cubic MgO (Fm-3m), sodium–nitrogen defect pair (Na_Mg–N_O), charge +4, Cs symmetry, local vibrational mode: the 2nd highest of 3
functional: r2SCAN
squared amplitude of the normalized mass-weighted eigenvector on a Mg atom 2.23 Å from the defect N: 0.02
angle of the mode eigenvector to a ⟨110⟩ axis at the defect's nitrogen atom: 0 °

diamond (C), carbon–arsenic defect pair (C_i–As_C), charge +2, C1 but nearly Cs symmetry, local vibrational mode: the highest of 3 found about its light atoms, mainly a stretch of C-C
functional: r2SCAN
mode kinetic energy fraction on the defect C: 0.51
modal kinetic energy fraction (one C at 1.30 Å from the defect C): 0.42
modal kinetic energy fraction (one C at 1.35 Å from the defect C): 0.05
angle of the mode eigenvector to a ⟨100⟩ axis at the defect's carbon atom: 27 °

ordered Hf0.5Zr0.5O2 (Pc), tungsten–nitrogen defect pair (W_Hf–N_O), polar orthorhombic phase, Hf and Zr in alternate (001) planes, charge +3, at a 3-fold site of O, C1 symmetry, local vibrational mode: the 2nd highest of 2
functional: r2SCAN
remark: the structure may be metastable in r2SCAN; may lie within the host's longitudinal optical band
mode kinetic energy fraction on the defect N: 0.49
fraction of the mode's kinetic energy on one O atom 1.46 Å from the defect N atom: 0.45

theta-Al2O3, hydrogen–hafnium defect pair (H_i–Hf_Al), charge -2, Cs symmetry, local vibrational mode: the 3rd highest of 3
functional: r2SCAN
mode kinetic energy fraction on the defect H: 0.97

hexagonal GaN, phosphorus–iron defect pair (P_N–Fe_Ga), charge 0, C3v symmetry, local vibrational mode: the highest of 2, 2-fold degenerate, in a phonon gap
functional: r2SCAN
mode kinetic energy fraction on the defect P: 0.74
largest single-atom fractional contribution to the mode kinetic energy among the 3 Ga neighbors 2.21 Å away from the P of the defect: 0.08
kinetic energy fraction of the mode localized on the 2nd largest contributor of the 3 Ga neighbors at 2.21 Å from the defect P: 0.08
3rd largest fractional contribution to the mode kinetic energy among the 3 Ga neighbors 2.21 Å away from the P of the defect: 0.08

α-Ge, antimony–carbon defect pair (Sb_Ge–C_Ge), at the measured lattice, charge +1, C3v symmetry, local vibrational mode: the highest of 2, 2-fold degenerate
functional: r2SCAN
mode kinetic energy fraction on the defect C: 0.94

cubic Y2O3 (Ia-3), hydrogen–silicon defect pair (H_i–Si_Y), charge 0, C3 symmetry, local vibrational mode: the 3rd highest of 4, 2-fold degenerate
functional: r2SCAN
remark: the structure may be metastable in r2SCAN
mode kinetic energy fraction on the defect Si: 0.44
kinetic energy distribution (KED) fraction for the most strongly contributing of 3 O atoms located 1.68 Å from the defect Si: 0.17
kinetic energy distribution (KED) fraction for the 2nd most contributing of 3 O atoms located 1.68 Å from the defect Si: 0.16
fraction of the mode's kinetic energy on an O atom 1.68 Å from the defect's Si (3rd largest fraction among 3 such atoms): 0.16

zinc-blende InP (F-43m), N on P's site next to O on P's site, charge +1, Cs symmetry, local vibrational mode: the 5th highest of 6, shared by the defect's N and O
functional: r2SCAN
remark: the structure may be metastable in r2SCAN
mode kinetic energy fraction on the defect O: 0.60
mode kinetic energy fraction on the defect N: 0.33
angle of the mode eigenvector to a ⟨111⟩ axis at the defect's oxygen atom: 22 °

CuAu-type In0.5Ga0.5As, hydrogen–vacancy defect pair (H_i–V_In), In and Ga in alternate (001) planes (the real alloy is mostly random), charge -1, Cs symmetry, local vibrational mode: the 2nd highest of 3, a bend or wag of H across its bond to As
functional: r2SCAN
mode kinetic energy fraction on the defect H: 0.97
angle between the c axis and the displacement of the defect H atom: 89 °

alpha-CaF2, hydrogen–hydrogen defect pair (H_i–H_i), charge 0, D3d symmetry, local vibrational mode: the 2nd highest of 3, mainly a rattling of the whole H2 molecule, 2-fold degenerate
functional: r2SCAN
proportion of the vibrational mode's kinetic energy carried by the other atom of the defect's H pair: 0.48
mode kinetic energy fraction on one of the two defect H atoms: 0.48

w-AlN, nitrogen–scandium defect pair (N_i–Sc_Al), charge -1, Cs symmetry, local vibrational mode: the 2nd highest of 2, mainly a stretch of Al-N
functional: r2SCAN
remark: may lie within the host's longitudinal optical band
fraction of the mode's kinetic energy on one N atom 1.48 Å from the defect N atom: 0.29
mode kinetic energy fraction on the defect N: 0.29
squared amplitude of the normalized mass-weighted eigenvector on an Al atom close to the defect: 0.09
fraction of the mode's kinetic energy on one Al atom 1.76 Å from the defect N atom: 0.09
angle between the c axis and the displacement of the defect N atom: 65 °

B4 ZnO, sulfur–sodium defect pair (S_O–Na_Zn), charge +1, C1 symmetry, local vibrational mode: the highest of 3 found about its light atoms, mainly a stretch of O-S
functional: r2SCAN
fraction of the mode's kinetic energy on one O atom 1.72 Å from the defect S atom: 0.60
mode kinetic energy fraction on the defect S: 0.28
angle between the c axis and the displacement of the defect S atom: 88 °

zinc-blende GaAs (F-43m), Ga on As's site next to O on As's site, charge +1, C1 symmetry, local vibrational mode: the 2nd highest of 2
functional: r2SCAN
remark: the ground state's spin is unsure; the cell may be too small
mode kinetic energy fraction on the defect O: 0.92
squared amplitude of the normalized mass-weighted eigenvector on a Ga atom 2.01 Å from the defect O: 0.03
squared amplitude of the normalized mass-weighted eigenvector on a Ga atom 1.99 Å from the defect O: 0.03
angle of the mode eigenvector to a ⟨110⟩ axis at the defect's oxygen atom: 10 °